| Crystal | Symmetry | System | Theory | Remark | Calculated minimum direct band gap [eV] | experimental value |
|---|---|---|---|---|---|---|
| Ga4AlN3P2 (100) | #5 | 3.8 Å slab | PBEsol+D3 | - | 0.235 | - |
| Ca4AlSn3 (101) | #140 | 10.6 Å slab | HSE06 | - | 0.558 | - |
| La2Se3 (010) | #11 | 10.6 Å slab | HSE06 | - | 2.093 | bulk La2Se3 (I-43d): band gap 2.3 eV |
| Rb2PdH2 | I4/mmm | (001) surface, 6.3 Å film | evGW0@PBEsol | doubtful | 3.028 | - |